Computed values

Ba2SnI6 (space group P-3m1) was studied in r2SCAN+rVV10, where its net magnetization equals 0.00 μB/atom.

Within r2SCAN+U, K4Cr3Br7F6 (space group P-6) is found to have a net magnetization of 0.00 μB/atom.

Within DFT-r2SCAN, CsAu2As (space group Imma) is found to have a net magnetization of 0.00 μB/atom.

Within DFT-PBE, Zr2Bi (space group C2/m) is found to have a net magnetization of 0.00 μB/atom.

Within DFT-r2SCAN, ZnCoMnTe3 (space group Imm2) is found to have a net magnetization of 0.00 μB/atom.

CrCO3 (space group P21/m) was studied in r2SCAN+U, where its net magnetization equals 0.00 μB/atom.

EuCN2 (space group R-3m) was studied in r2SCAN+rVV10, where its net magnetization equals 1.75 μB/atom.

Rb2Cr3Te2S2 (space group Fmm2) was studied in r2SCAN+rVV10 (remark: the magnetic order is undecided), where its net magnetization equals 0.00 μB/atom.

NpRh2Al2 (space group I4/mmm) was studied in DFT-PBE, where its net magnetization equals 0.00 μB/atom.

Within DFT-r2SCAN, orthorhombic CaVO3 (space group Pnma) (remark: the magnetic order is undecided) is found to have a net magnetization of 0.20 μB/atom.

LiFeTcO4 (space group Imma) was studied in DFT-HSE06, where its net magnetization equals 1.14 μB/atom.

Within r2SCAN+rVV10, K6Ti2S9 (space group P2) is found to have a net magnetization of 0.00 μB/atom.

ZnMnFe2O6 (space group R3) was studied in DFT-PBE, where its net magnetization equals 0.00 μB/atom.

Within DFT-PBE, PO2 (space group C2) is found to have a net magnetization of 0.00 μB/atom.

CaThF6 (space group Cmmm) was studied in DFT-PBEsol, where its net magnetization equals 0.00 μB/atom.

Within DFT-PBE, ZnIn2S4 (space group C2/c) is found to have a net magnetization of 0.00 μB/atom.

Within DFT-PBE, Ni3Al3Si4 (space group Im-3m) is found to have a net magnetization of 0.00 μB/atom.

Within r2SCAN+rVV10, Rb2Bi2(SeO3)3F2 (space group Cm) is found to have a net magnetization of 0.00 μB/atom.

LaVO2N (space group Pna21) was studied in DFT-r2SCAN, where its net magnetization equals 0.00 μB/atom.

Within DFT-r2SCAN, KCuMnTe2 (space group I-4m2) is found to have a net magnetization of 0.00 μB/atom.

Fe8P (space group R-3) was studied in DFT-PBE, where its net magnetization equals 1.95 μB/atom.

LiCdCl3 (space group R-3m) was studied in vdW-DF3-opt2, where its net magnetization equals 0.00 μB/atom.

SmHoIn2O6 (space group Amm2) was studied in rev-vdW-DF2 (remark: 4f moments left out), where its net magnetization equals 0.00 μB/atom.

ZrBrCl (space group P-3m1) was studied in r2SCAN+rVV10, where its net magnetization equals 0.00 μB/atom.